Calculated properties

* amorphous InGaZnO4 of low density (4.75 g/cm³), In atom (neighbours O at 2.06, 2.10, 2.14, 2.17 and 2.19 Å; nearest metal Zn at 3.08 Å), defect-free, quenched sample 4: r²SCAN (remark: not checked against measurements; a learned potential made the glass) In 1s XPS binding energy shift (initial-state approximation) referenced to the mean of all In sites in the defect-free film -0.20 eV